{"compound": "t-phase Hf0.5Zr0.5O2 (space group P42/nmc) with 6.25 cation% Si", "system": "Hf15Zr15Si2O64 SQS supercell, one configuration, matched to the polar phase's (001) plane at 0% biaxial strain, own lowest-energy orientation", "method": "r2SCAN", "remark": "the same calculation in r2SCAN+rVV10 missed its lab check; the monoclinic phase is strongly distorted; the tetragonal cell is distorted, and is tetragonal only on average", "energy with respect to the monoclinic-phase film [meV per formula unit]": 8.3}
{"compound": "antipolar orthorhombic (Pbca) HfO2 with Si on 6.25% of the cation sites", "system": "clamped to the polar phase's (001) plane at +3% biaxial strain, in its own lowest orientation, one quasi-random Hf30Si2O64 cell", "method": "HSE06 on r²SCAN+rVV10 geometries", "remark": "not checked against measurements", "energy with respect to the monoclinic-phase film [meV per formula unit]": 146.4}
{"compound": "P42/nmc-phase ZrO2 whose cation sites are 6.25% Gd and whose O sites are 1.56% vacant, the vacancies compensating the dopant", "system": "Zr30Gd2O63 SQS supercell, one configuration, matched to the polar phase's (111) plane at +3% biaxial strain, own lowest-energy orientation", "method": "HSE06 on r²SCAN+rVV10 geometries", "remark": "the same calculation in r2SCAN+rVV10 missed its lab check; the tetragonal cell is distorted, and is tetragonal only on average", "energy with respect to the monoclinic-phase film [meV per formula unit]": 16.3}
{"compound": "t-phase ZrO2 (space group P42/nmc) with 6.25 cation% Si", "system": "Zr30Si2O64 SQS supercell, one configuration, matched to the polar phase's (111) plane at +3% biaxial strain, own lowest-energy orientation", "method": "r2SCAN", "remark": "the same calculation in r2SCAN+rVV10 missed its lab check; the tetragonal cell is distorted, and is tetragonal only on average", "energy with respect to the monoclinic-phase film [meV per formula unit]": -35.4}